Q: What does RPBE give for RuNiSi4 (space group P4/mmm)?
A: The N(E) within ~0.4 eV of E_F is 0.358 states/eV per atom.

Task: estimate the optB88-vdW result for rhombohedral SnGe (space group R-3m, #166).
Answer: N(E) within ~0.4 eV of E_F 0.063 states/eV per atom

Q: What does LDA give for Ga6As2PSb3 (space group P31m)?
A: The N(E) within ~0.4 eV of E_F is 0.049 states/eV per atom and the energy relative to the composition-weighted average of Ga2AsSb and Ga2PSb in their P3m1 forms is -1.764 meV per atom.

Q: What does PBE give for tetragonal LaIrGe3 (space group I4mm, #107)?
A: The N(E) within ~0.4 eV of E_F is 0.331 states/eV per atom.

Task: estimate the PBEsol result for an Al substitutional on Si in hexagonal Zr2Mo2C3Si (space group P63mc, #186) (25% Al doping).
Answer: N(E) within ~0.4 eV of E_F 0.356 states/eV per atom

Task: estimate the vdW-DF-C09 result for tetragonal CsAg4Se3 (space group P4/mmm, #123).
Answer: N(E) within ~0.4 eV of E_F 0.383 states/eV per atom

Q: What does PBE+D3 give for a Sb substitutional on Si in tr3-calcium disilicide (biaxial ε_∥ = -1.2% on (0001), 12.5% Sb)?
A: The N(E) within ~0.4 eV of E_F is 0.323 states/eV per atom.

Q: What does RPBE give for A15 Nb3Ga?
A: The N(E) within ~0.4 eV of E_F is 1.243 states/eV per atom.